DFT results

According to PBEsol (partly with r2SCAN force constants) + T-matrix and Boltzmann transport, $\mathrm{B_{Si}}$ in beta-Si$_{3}$N$_{4}$ (uncharged, 1 unpaired spin per defect, 1×10^20 defects per cm³, mean over directions) (remark: the same calculation in r2SCAN missed its lab check; leaves out scattering by the defect's spin or reorientation; this method makes the pure crystal's conductivity far too high; sensitive to a small gap between the defect's levels) has a thermal resistivity increment ΔW (300 K) of 2.2 m K/kW.